Within GGA-PBE, Ta₂NbN₃ (tantalum niobium nitride) (Pmm2, orthorhombic) (+3% strain applied along the [010] axis) is found to have a mean density of states in a window of roughly ±0.4 eV centred on E_F of 0.120 states/eV per atom.
IrCo2PdSi8 (P4/mmm) was studied in GGA-PBEsol, where its mean density of states in a window of roughly ±0.4 eV centred on E_F equals 0.283 states/eV per atom.
Within LDA, Sn₃MoSe₈ (tin molybdenum selenide) (Pmm2, orthorhombic) (remark: doubtful) is found to have a mean density of states in a window of roughly ±0.4 eV centred on E_F of 0.399 states/eV per atom.
SnSiGe₂ (Pm, monoclinic) (-1.5% isotropic strain within the (100) plane) was studied in GGA-PBE, where its mean density of states in a window of roughly ±0.4 eV centred on E_F equals 0.074 states/eV per atom, its strain energy equals 4.576 meV/atom and its average in-plane stress (tensile positive) equals -1.878 GPa.
TaNbC₂ (tantalum niobium carbide) (C2/m, monoclinic) was studied in revPBE+SOC, where its mean density of states in a window of roughly ±0.4 eV centred on E_F equals 0.343 states/eV per atom.
Within GGA-PBE, PbSi2Ge3 (Cm) (+1.5% biaxial strain in the (100) plane) is found to have a mean density of states in a window of roughly ±0.4 eV centred on E_F of 0.121 states/eV per atom, a strain energy of 3.446 meV/atom and an average in-plane stress (tensile positive) of 1.420 GPa.
stage-1 RbC₈ (uniaxial ε_[010] = -2.25%, ε_⊥ = 0) was studied in PBE+D3 (remark: doubtful), where its mean density of states in a window of roughly ±0.4 eV centred on E_F equals 0.181 states/eV per atom.
the Sc-Hf-Ir compound Sc₃HfIr₈ (R3m, rhombohedral) was studied in r2SCAN+SOC, where its mean density of states in a window of roughly ±0.4 eV centred on E_F equals 0.772 states/eV per atom.
Within r²SCAN, ZrTa2C3 (P21/m) (-0.5% uniaxial strain along [001]) is found to have a mean density of states in a window of roughly ±0.4 eV centred on E_F of 0.272 states/eV per atom, a strain energy of 0.414 meV/atom and a uniaxial stress (tension positive) of -2.343 GPa.
Ti₅Ge₃ (titanium germanide) (P6₃/mcm, hexagonal) (uniaxial ε_[11̄00] = -3%, ε_⊥ = 0) was studied in GGA-PBEsol, where its mean density of states in a window of roughly ±0.4 eV centred on E_F equals 0.723 states/eV per atom, its strain energy equals 12.76 meV/atom and its uniaxial stress (tension positive) equals -8.993 GPa.
Within GGA-PBEsol, CoPdSi₄ (cobalt palladium silicide) (R3̄m, rhombohedral) (-2% strain applied along the [0001] axis) (remark: doubtful: the average over energy may be far from the value at the Fermi level itself, and can even change the other way) is found to have a mean density of states in a window of roughly ±0.4 eV centred on E_F of 0.222 states/eV per atom.
Within LDA, GeGa4Te7 (P-3m1) (-1% uniaxial strain along [1-100]) (remark: doubtful) is found to have a mean density of states in a window of roughly ±0.4 eV centred on E_F of 0.470 states/eV per atom.
Within r²SCAN, NbTaTi₆Si₈ (niobium tantalum titanium silicide) (Pmm2, orthorhombic) is found to have a mean density of states in a window of roughly ±0.4 eV centred on E_F of 0.545 states/eV per atom.
Within rev-vdW-DF2, Mo₂Sn₂Se₃Te₅ (P3m1, trigonal) is found to have a mean density of states in a window of roughly ±0.4 eV centred on E_F of 0.361 states/eV per atom.
Pt5SSe5Te4 (P3m1) (-1% biaxial strain in the (0001) plane) was studied in PBE+D3(BJ), where its mean density of states in a window of roughly ±0.4 eV centred on E_F equals 0.329 states/eV per atom, its strain energy equals 2.225 meV/atom and its average in-plane stress (tensile positive) equals -1.687 GPa.
Within SCAN, Nb3Ru2Al7 (Fmmm) (-1% biaxial strain in the (100) plane) is found to have a mean density of states in a window of roughly ±0.4 eV centred on E_F of 0.646 states/eV per atom.